Ag4In3Sn3 [P3m1] / HSE / calculated bandgap energy 0.0 eV
strontium ruthenium iron oxide SrRuFeO$_{6}$ [P$\bar{3}$1m, No. 162] / PBEsol+DMFT (remark: not the ground state) / calculated bandgap energy 0.0 eV
calcium platinum nickel phosphide Ca$_{2}$PtNi$_{3}$P$_{4}$ [P$\bar{4}$m2, No. 115] / PBEsol+DMFT / calculated bandgap energy 0.0 eV
lead tin zinc selenide PbSnZnSe$_{3}$ [I4mm, No. 107], external pressure of 3 GPa / GGA-PBEsol / calculated bandgap energy 0.0 eV